{"formula": "unsupported 4-cation-layer Hf0.5Zr0.5O2 (001) slab cleaved from the monoclinic P21/c phase", "case": "Hf and Zr in alternate planes, bare", "xc": "HSE06 on r²SCAN+rVV10 geometries", "remark": "not checked against measurements", "surface energy per unit area (mean of both faces) [J m⁻²]": 1.51, "energy with respect to the bulk monoclinic (P21/c) phase [meV per cation]": 629.0, "E_rel of the parent crystal (reference: bulk monoclinic P21/c) [meV per cation]": 0.1, "absolute difference in E_vac between the top and bottom surfaces [eV]": 0.04}
{"formula": "unsupported 8-cation-layer ZrO2 (-101) slab cleaved from the monoclinic P21/c phase", "case": "with 3 × (O added as a peroxide) on each face per 35 Å² cell", "xc": "r²SCAN on r²SCAN+rVV10 geometries", "remark": "not checked against measurements", "surface energy per unit area (mean of both faces, relative to the crystal and free O2 at 0 K) [J m⁻²]": 2.07, "ΔE vs. bulk m-phase (P21/c) and free O2 at 0 K [meV per cation]": 570.7, "E_ads per O bound as peroxide (vs. bare film + O2, negative if favorable) [eV]": 0.443, "absolute difference in E_vac between the top and bottom surfaces [eV]": 0.00}
{"formula": "a free-standing (110) film of 8 cation layers cut from monoclinic (P21/c) HfO2", "case": "with 1 × (O replaced by NH) on each face per 38 Å² cell", "xc": "r²SCAN+rVV10", "remark": "not checked against measurements", "surface energy per unit area (mean of both faces, relative to the crystal and free NH3 and H2O at 0 K) [J m⁻²]": 2.39, "relative energy (references: monoclinic P21/c bulk, free NH3 and free H2O, 0 K) [meV per cation]": 705.7, "E_sub per O replaced by NH (referenced to the clean slab, NH3 consumed, H2O formed, negative if favored) [eV]": 1.153}
{"formula": "a free-standing (001) film of 3 cation layers cut from brookite (Pbca) TiO2", "case": "indexed on a 9.2 × 5.4 × 5.1 Å cell, bare", "xc": "HSE06 on r²SCAN+rVV10 geometries", "remark": "not checked against measurements; it may have no barrier to the lower form; only metastable", "surface energy per unit area (mean of both faces) [J m⁻²]": 1.19, "absolute difference in E_vac between the top and bottom surfaces [eV]": 0.00}